Rh incorporated on the Ru sublattice in cubic RuTi (#221) was studied in PBEsol on r2SCAN geometries (remark: not checked against measurements), where its Rh impurity formation energy, referenced to bulk Rh and bulk Ru equals -0.09 eV.
Within r2SCAN, C on Si's site next to Ge on Si's site in alpha-quartz SiO2 (P3221) (net spin 1 μB at charge +1 and 0 μB at charge 0) (remark: such energies were too low in their lab check) is found to have a vertical PL energy, conduction band electron captured by the defect at q = +1 of 3.86 eV and a vertical hole photoionization energy of the defect in charge state +1 of 2.75 eV.
Within r2SCAN+rVV10, strontium and tantalum co-doped tetragonal-phase Hf₀.₅Zr₀.₅O₂ (P42/nmc), at 3.12% and 6.25% of cation sites, respectively (unstressed, disorder represented by a single Zr₁₅Hf₁₄Ta₂SrO₆₄ quasirandom cell) (remark: not checked against measurements; the tetragonal cell is distorted, and is tetragonal only on average) is found to have a smallest pseudocubic lattice constant of 5.098 Å, a middle pseudocubic lattice parameter of 5.102 Å and a maximum pseudocubic lattice parameter of 5.169 Å.
Si on Ga's site with added H near the interface of Si3N4 on the polar faces of GaN (at a depth of 5.9 Å in GaN, measured from interface 1 between its Ga face (0001) and Si₃N₄) was studied in HSE06 (remark: one site in one model; the passivant doesn't stay bonded at the defect; not checked against measurements), where its energy gained by binding H, relative to interstitial H 4.9 Å into GaN, for E_F at the GaN valence-band edge equals -0.93 eV and its energy to release H into an interstitial site 4.9 Å into GaN, Fermi level mid-gap in GaN equals -0.93 eV.